With PBEsol on r2SCAN geometries, we obtain for the I2 stacking fault on (0001) in ZnO [P63mc] (under 3% compressive strain along the plane's normal, counting the work against that constant stress) a fault-induced potential step ΔV (electron potential energy), crossing towards the cation face of -0.205 eV.

Calculations on the (111) coherent twin boundary in boron nitride [No. 216] (rotation twin, 3% tensile strain normal to the plane, including the work done against that constant stress) with LDA on r2SCAN geometries yield a fault-induced potential step ΔV (electron potential energy), crossing towards the cation face of 0.031 eV.

With HSE06 on r2SCAN geometries, we obtain for the three-layer twin on (111) in gallium arsenide [No. 216] (upper and lower faces combined) a fault-induced potential step ΔV (electron potential energy), crossing towards the cation face of 0.003 eV.

Calculations on the coherent twin boundary on (111) in InSb [F-43m] (a rotation twin, under 3% compressive strain along the plane's normal, counting the work against that constant stress) with LDA on r2SCAN geometries yield a fault-induced potential step ΔV (electron potential energy), crossing towards the cation face of 0.000 eV.

Calculations on the (111) coherent twin boundary in gallium antimonide [No. 216] (rotational twin, under 2% in-plane biaxial compression) with HSE06 on r2SCAN geometries yield a fault-induced potential step ΔV (electron potential energy), crossing towards the cation face of -0.012 eV.

Calculations on the (0001) intrinsic stacking fault with ...ABABCBCB... stacking in indium phosphide [No. 186] with LDA on r2SCAN geometries yield a fault-induced potential step ΔV (electron potential energy), crossing towards the cation face of -0.009 eV.

Calculations on the (111) coherent twin boundary in aluminum arsenide [No. 216] (rotational twin, in-plane biaxial tension, ε = +2%) with LDA on r2SCAN geometries yield a fault-induced potential step ΔV (electron potential energy), crossing towards the cation face of 0.031 eV.

Calculations on the I2 stacking fault on (0001) in InN [P63mc] (under 2% tensile biaxial strain in the plane) with LDA on r2SCAN geometries yield a fault-induced potential step ΔV (electron potential energy), crossing towards the cation face of -0.238 eV.

Calculations on the (111) extrinsic stacking fault in boron phosphide [No. 216] with LDA on r2SCAN geometries yield a fault-induced potential step ΔV (electron potential energy), crossing towards the cation face of -0.099 eV.

Calculations on the (111) coherent twin boundary in zinc telluride [No. 216] (twinned by rotation, polarity preserved) with HSE06 on r2SCAN geometries yield a fault-induced potential step ΔV (electron potential energy), crossing towards the cation face of -0.007 eV.

With LDA on r2SCAN geometries, we obtain for the single Shockley fault with Zhdanov notation (4,2) on (0001) in silicon carbide [No. 186] (6H polytype, Zhdanov symbol read towards the Si-terminated face, in-plane biaxial strain of −2% (compressive)) a fault-induced potential step ΔV (electron potential energy), crossing towards the cation face of 0.000 eV.

With PBEsol on r2SCAN geometries, we obtain for the (111) coherent twin boundary in zinc selenide [No. 216] (rotational twin, in-plane biaxial tension, ε = +2%) a fault-induced potential step ΔV (electron potential energy), crossing towards the cation face of 0.014 eV.

Calculations on the I3 stacking fault, also called T2, on the (0001) plane in zinc sulfide [No. 186] with PBEsol on r2SCAN geometries yield a fault-induced potential step ΔV (electron potential energy), crossing towards the cation face of -0.016 eV.

With HSE06 on r2SCAN geometries, we obtain for the (111) coherent twin boundary in indium arsenide [No. 216] (rotational twin, in-plane biaxial tension, ε = +2%) (remark: the cell has little or no gap) a fault-induced potential step ΔV (electron potential energy), crossing towards the cation face of 0.022 eV.

With PBEsol on r2SCAN geometries, we obtain for the intrinsic SF on (111) in beryllium selenide [No. 216] a fault-induced potential step ΔV (electron potential energy), crossing towards the cation face of -0.015 eV.

Calculations on the (0001) I2 intrinsic stacking fault in gallium nitride [No. 186] (in-plane biaxial strain of −2% (negative = compressive)) with PBEsol on r2SCAN geometries yield a fault-induced potential step ΔV (electron potential energy), crossing towards the cation face of -0.122 eV.